Simulation summary

YNbO4 in P2/c, neutral interstitial Y (Y_i), periodic cell with 24 atoms by PBEsol => largest displacement of a host atom 0.248 Å
Be12Pt in I4/mmm, neutral C interstitial (C_i), periodic cell with 52 atoms by PBE => largest displacement of a host atom 0.533 Å
Ba2GaTaO6 in P4/mmm, neutral H interstitial (H_i), periodic cell with 30 atoms by PBEsol => largest displacement of a host atom 0.270 Å
SrS2 in I4/mcm, neutral S interstitial, 24-atom cell by r²SCAN => largest displacement of a host atom 0.832 Å
2H-GaCuO2 in P63/mmc, neutral H interstitial, 32-atom cell by PBE => largest displacement of a host atom 0.029 Å
ordered Ta1.5Nb0.5O5 in Amm2, neutral interstitial Nb (Nb_i), periodic cell with 28 atoms by PBEsol => largest displacement of a host atom 0.620 Å
Zr6CN5 in P2/m, neutral interstitial N (N_i), periodic cell with 24 atoms by PBEsol => largest displacement of a host atom 0.209 Å
PdTaNbS6 in Cm, neutral interstitial Ta (Ta_i), periodic cell with 27 atoms by r²SCAN+D3(BJ) => largest displacement of a host atom 0.159 Å
ordered Sn2.25Si0.75O4 in C222, neutral O vacancy defect (VO) (site 5 of 6), periodic cell with 28 atoms by r²SCAN => largest displacement of a host atom 0.378 Å
diamond cubic Si in Fd-3m, neutral Si interstitial, 54-atom cell by PBE => largest displacement of a host atom 0.089 Å
AlBP2 in R3m, neutral Li interstitial (Li_i), periodic cell with 28 atoms by PBEsol => largest displacement of a host atom 0.085 Å
Sn2GeSi9 in P31m, neutral Cu interstitial (Cu_i), periodic cell with 36 atoms by r²SCAN => largest displacement of a host atom 0.041 Å
alpha-BeCl2, neutral interstitial Be (Be_i), periodic cell with 30 atoms by r²SCAN+D3(BJ) => largest displacement of a host atom 1.549 Å
ThIr2Si2 in P4/nmm, neutral B interstitial (B_i), periodic cell with 30 atoms by r²SCAN => largest displacement of a host atom 0.325 Å
YScSi2O7 in C2, neutral O vacancy defect (VO) (site 2 of 4), periodic cell with 33 atoms by r²SCAN => largest displacement of a host atom 0.191 Å
Zr2PtNiSn2 in R3m, neutral interstitial Ni (Ni_i), periodic cell with 24 atoms by PBEsol => largest displacement of a host atom 0.083 Å
ordered Hf0.75Ti0.25O2 in I-42m, neutral H interstitial (H_i), periodic cell with 24 atoms by PBE => largest displacement of a host atom 0.424 Å
Zr2S3Te in P3m1, neutral Zr vacancy (3-fold site), 24-atom cell by PBE+D3(BJ) (remark: doubtful: the cell, or its vacuum, may be too small for this result) => largest displacement of a host atom 0.364 Å
ordered Ga0.5Al1.5O3 in R3, neutral interstitial O (O_i), periodic cell with 40 atoms by PBEsol => largest displacement of a host atom 0.773 Å
CrB-type NiB, neutral H interstitial (H_i), periodic cell with 24 atoms by PBEsol => largest displacement of a host atom 0.063 Å
AlAsO4 in I-4, neutral O interstitial, 30-atom cell by PBEsol => largest displacement of a host atom 0.774 Å
BiSb3S3Te3 in Cm, neutral S interstitial, 30-atom cell by PBE+D3(BJ) => largest displacement of a host atom 0.903 Å
L10 NiFe in P4/mmm, neutral O interstitial (O_i), periodic cell with 32 atoms by PBEsol => largest displacement of a host atom 0.127 Å
ordered Ge0.125Si0.875 in Amm2, neutral H interstitial (H_i), periodic cell with 32 atoms by PBEsol => largest displacement of a host atom 0.454 Å